| Formula | Space group | Case | experimental value | Method | Remark | Result |
|---|---|---|---|---|---|---|
| AgCuIn2Se2S2 | P1 | - | - | r2SCAN | - | ρ_calc 5.287 g/cm3; avg. NN distance rNN 2.413 Å; length of lattice vector a 5.805 Å; b-axis lattice constant 5.809 Å; unit cell dimension c 7.080 Å; mean interatomic distance between selenium and its 4 nearest neighbouring atoms 2.583 Å |
| K2NaLiSe2 | P-4m2 | - | - | PBEsol | - | ρ_calc 2.816 g/cm3; avg. NN distance rNN 2.954 Å; length of lattice vector a 4.590 Å; unit cell dimension c 7.448 Å; average of the 4 shortest interatomic distances from the Se site 2.782 Å |
| rhombohedral CuSCO₃F₃ | R3̄ | - | - | r²SCAN+D3(BJ) | - | ρ_calc 3.195 g/cm3; avg. NN distance rNN 1.490 Å; length of lattice vector a 4.876 Å; unit cell dimension c 32.21 Å; mean interatomic distance between copper and its 6 nearest neighbouring atoms 2.248 Å |
| RuIr7 | Fm-3m | - | - | r2SCAN | - | ρ_calc 21.27 g/cm3; avg. NN distance rNN 2.713 Å; length of lattice vector a 7.673 Å; average of the 12 shortest interatomic distances from the Ru site 2.713 Å |
| ZnCd2HgSe4 | Pmm2 | - | - | r2SCAN | - | ρ_calc 6.125 g/cm3; avg. NN distance rNN 2.559 Å; length of lattice vector a 4.245 Å; b-axis lattice constant 8.529 Å; unit cell dimension c 6.040 Å; average of the 4 shortest interatomic distances from the Zn site 2.480 Å |
| NbSe2 | C2/m | - | NbSe2 (4H): density = 6.46 g/cm³ | r²SCAN+D3(BJ) | - | ρ_calc 6.366 g/cm3; avg. NN distance rNN 2.598 Å; length of lattice vector a 6.032 Å; b-axis lattice constant 3.481 Å; unit cell dimension c 6.231 Å; ∠(a, c) of the conventional cell 90.12 deg |
| tetragonal Sn₃AgSr | I4mm | - | - | PBEsol | - | ρ_calc 6.697 g/cm3; avg. NN distance rNN 2.907 Å; length of lattice vector a 4.933 Å; unit cell dimension c 11.24 Å; average of the 17 shortest interatomic distances from the Sr site 3.758 Å |
| rhombohedral PtNa₂Br₆ | R3̄ | - | - | r²SCAN+D3(BJ) | - | ρ_calc 4.822 g/cm3; avg. NN distance rNN 2.588 Å; length of lattice vector a 7.019 Å; unit cell dimension c 17.45 Å; mean nearest-neighbour (NN) separation for bromine 2.491 Å |
| monoclinic Tl₂AgNaS₂Se₂ | C2 | - | - | r2SCAN | - | ρ_calc 5.543 g/cm3; avg. NN distance rNN 2.598 Å; length of lattice vector a 8.689 Å; b-axis lattice constant 11.77 Å; unit cell dimension c 6.087 Å; ∠(a, c) of the conventional cell 132.8 deg |
| AgInSeS | I212121 | - | - | r2SCAN | - | ρ_calc 5.282 g/cm3; avg. NN distance rNN 2.532 Å; length of lattice vector a 5.929 Å; b-axis lattice constant 6.094 Å; unit cell dimension c 11.61 Å; mean interatomic distance between selenium and its 4 nearest neighbouring atoms 2.638 Å |
| trigonal CSi₃ | P3m1 | - | - | r2SCAN | - | ρ_calc 2.716 g/cm3; avg. NN distance rNN 2.027 Å; length of lattice vector a 3.403 Å; unit cell dimension c 5.871 Å; average of the 4 shortest interatomic distances from the C site 2.009 Å |
| tetragonal BiCu₂Ag₂Sb | P4̄m2 | - | - | r2SCAN | - | ρ_calc 9.213 g/cm3; avg. NN distance rNN 2.686 Å; mean interatomic distance between antimony and its 4 nearest neighbouring atoms 2.654 Å; mean interatomic distance between bismuth and its 4 nearest neighbouring atoms 2.750 Å |
| trigonal AgCaCl₃ | P3̄1m | - | - | r2SCAN | - | ρ_calc 3.182 g/cm3; avg. NN distance rNN 2.562 Å; length of lattice vector a 7.135 Å; unit cell dimension c 6.020 Å; average of the 6 shortest interatomic distances from the Ca site 2.745 Å |
| cubic AuTa | Pm3̄m | 1 + 1 superlattice | - | r2SCAN | - | ρ_calc 17.69 g/cm3; avg. NN distance rNN 2.845 Å; length of lattice vector a 3.286 Å; mean interatomic distance between tantalum and its 8 nearest neighbouring atoms 2.845 Å; mean interatomic distance between gold and its 8 nearest neighbouring atoms 2.845 Å |
| CsYS2 | R-3m | - | - | r2SCAN | - | ρ_calc 4.068 g/cm3; avg. NN distance rNN 2.955 Å; length of lattice vector a 4.088 Å; unit cell dimension c 24.19 Å; average of the 6 shortest interatomic distances from the Y site 2.777 Å |
| monoclinic KSbO₂ | C2/c | - | - | HSE06 | - | ρ_calc 4.105 g/cm3; avg. NN distance rNN 2.146 Å; length of lattice vector a 7.909 Å; unit cell dimension c 5.583 Å; ∠(a, c) of the conventional cell 125.1 deg; average of the 6 shortest interatomic distances from the K site 2.900 Å |
| hexagonal RuTa₂N | P6̄m2 | - | - | r2SCAN | - | ρ_calc 14.65 g/cm3; avg. NN distance rNN 2.358 Å; length of lattice vector a 2.932 Å; unit cell dimension c 7.261 Å; average of the 3 shortest interatomic distances from the Ta site 2.220 Å |
| orthorhombic YO₂ | Immm | - | - | r2SCAN | - | ρ_calc 4.957 g/cm3; avg. NN distance rNN 1.977 Å; length of lattice vector a 3.444 Å; b-axis lattice constant 4.257 Å; unit cell dimension c 11.05 Å; average of the 8 shortest interatomic distances from the Y site 2.380 Å |
| ScRhNiHg | F-43m | - | - | r2SCAN | - | ρ_calc 10.71 g/cm3; avg. NN distance rNN 2.737 Å; length of lattice vector a 6.321 Å; average of the 8 shortest interatomic distances from the Hg site 2.737 Å |
| rhombohedral ScSr₂SbO₆ | R3̄ | - | ScSr2SbO6 (tetragonal): density = 5.49 g/cm³ | r2SCAN | - | ρ_calc 5.578 g/cm3; avg. NN distance rNN 2.108 Å; length of lattice vector a 5.708 Å; unit cell dimension c 13.86 Å; average of the 6 shortest interatomic distances from the Sb site 1.980 Å |
| tetragonal Co₅NiTi | P4/mmm | - | - | r2SCAN | doubtful | ρ_calc 7.768 g/cm3; avg. NN distance rNN 2.388 Å; length of lattice vector a 3.470 Å; unit cell dimension c 7.125 Å; average first-shell bond length around the Co site 2.515 Å |
| hexagonal Ti₃Zr₃Ge₂Sb | P6̄2m | - | - | r2SCAN | - | ρ_calc 6.662 g/cm3; avg. NN distance rNN 2.749 Å; length of lattice vector a 7.167 Å; unit cell dimension c 3.834 Å; average of the 9 shortest interatomic distances from the Sb site 2.778 Å |
| monoclinic Au₂K₂RbCsP₂ | Pm | - | - | HSE06 | - | ρ_calc 4.986 g/cm3; avg. NN distance rNN 2.922 Å; length of lattice vector a 6.254 Å; b-axis lattice constant 6.440 Å; unit cell dimension c 6.536 Å; ∠(a, c) of the conventional cell 107.9 deg |
| Sn11C | P3m1 | - | - | r2SCAN | - | ρ_calc 5.677 g/cm3; avg. NN distance rNN 2.681 Å; length of lattice vector a 4.471 Å; unit cell dimension c 22.27 Å; average first-shell bond length around the Sn site 2.777 Å |
| cubic BiFePbSrO₆ | F4̄3m | - | - | r2SCAN | not the ground state; doubtful: the run may have ended in a false, metastable or unconverged electronic or spin state | ρ_calc 8.036 g/cm3; avg. NN distance rNN 2.111 Å; length of lattice vector a 8.153 Å; average of the 6 shortest interatomic distances from the Bi site 2.200 Å |
| Si3GeO8 | P1 | - | - | r2SCAN | - | ρ_calc 2.586 g/cm3; avg. NN distance rNN 1.623 Å; length of lattice vector a 4.995 Å; b-axis lattice constant 5.027 Å; unit cell dimension c 8.330 Å; mean interatomic distance between germanium and its 4 nearest neighbouring atoms 1.733 Å |
| tetragonal In₂Rh | I4/mcm | - | - | PBEsol | - | ρ_calc 9.419 g/cm3; avg. NN distance rNN 2.748 Å; length of lattice vector a 6.369 Å; unit cell dimension c 5.781 Å; mean interatomic distance between indium and its 15 nearest neighbouring atoms 3.236 Å |
| rhombohedral AlGa₆P₃Sb₄ | R3m | - | - | r2SCAN | - | ρ_calc 4.838 g/cm3; avg. NN distance rNN 2.484 Å; length of lattice vector a 4.140 Å; unit cell dimension c 71.13 Å; average of the 4 shortest interatomic distances from the Sb site 2.601 Å |
| orthorhombic Mo | Cccm | - | Mo (bcc, Im-3m): density = 10.22 g/cm³ (293 K) | r2SCAN | - | ρ_calc 9.941 g/cm3; avg. NN distance rNN 2.671 Å; length of lattice vector a 2.688 Å; b-axis lattice constant 5.190 Å; unit cell dimension c 13.79 Å; average of the 10 shortest interatomic distances from the Mo site 2.788 Å |
| trigonal NbZr₃Si₂C₂ | P3m1 | - | - | r2SCAN | - | ρ_calc 5.955 g/cm3; avg. NN distance rNN 2.402 Å; length of lattice vector a 3.290 Å; unit cell dimension c 13.29 Å; average of the 12 shortest interatomic distances from the Si site 3.042 Å |
| tetragonal Mn₂V | I4/mmm | - | - | r2SCAN | - | ρ_calc 7.897 g/cm3; avg. NN distance rNN 2.440 Å; length of lattice vector a 2.824 Å; unit cell dimension c 8.484 Å; average of the 8 shortest interatomic distances from the Mn site 2.450 Å |
| YInSSe | R3m | - | - | PBEsol | - | ρ_calc 5.004 g/cm3; avg. NN distance rNN 2.838 Å; length of lattice vector a 3.990 Å; unit cell dimension c 22.73 Å; average of the 6 shortest interatomic distances from the Y site 2.785 Å |